{"formula": "amorphous In-Ga-O with In:Ga = 1:5", "case": "108 O atoms, defect-free, quenched sample 4", "xc": "HSE06 on r²SCAN geometries", "remark": "such values missed their lab check; a learned potential made the glass", "mean size of the quadrupole coupling C_Q of ¹⁷O (over all) [MHz]": 4.99, "mean size of the quadrupole coupling C_Q of ¹⁷O (over the 4 bonded to 2 metals) [MHz]": 6.15, "mean size of the quadrupole coupling C_Q of ¹⁷O (over the 91 bonded to 3 metals) [MHz]": 5.27, "mean size of the quadrupole coupling C_Q of ¹⁷O (over the 13 bonded to 4 metals) [MHz]": 2.64}